Ru2RhAgAl6 [Amm2] by DFT (LDA) (remark: doubtful: it includes the strain energy of another functional's geometry) -> formation energy -0.59 eV atom⁻¹
CaPdGa [P21/c] by DFT-r2SCAN -> average volume per atom 20.7 Å³ per atom
LiCe2OsO6 [P21/c] by DFT-HSE06 -> net magnetic moment μ 0.10 μ_B/atom
NaSnCl3 [Cm] by G0W0+BSE -> binding energy of the lowest Q = 0 exciton 1.023 eV, energy of the first bright exciton 4.240 eV, n(589 nm) with excitonic effects 1.996
PdAuIn2 [P-3m1] by DFT (LDA) -> formation energy -0.39 eV atom⁻¹
rock-salt YN [Fm-3m] by DFT (LDA) (remark: doubtful: the gap is so narrow that the bands may be crossed or inverted) -> calculated electronic band gap 0.03 eV [lab value: band gap = 1.5 eV]
Y2Re2CSi2 [C2/m] by DFT-PBEsol -> near-Fermi-level density of states (DOS, window half-width ≈ 0.2 eV) 0.538 states/eV per atom
ordered Hg0.2Zn0.8Se0.2Te0.8 [Cm], at 3 GPa by DFT-r2SCAN -> hole effective mass (harmonic mean over directions) 0.393 m_e